DFT-PBE run on Ag on Pd(100), at 250 K and 0.2 ML/s finished: step-down diffusion barrier = 0.468 eV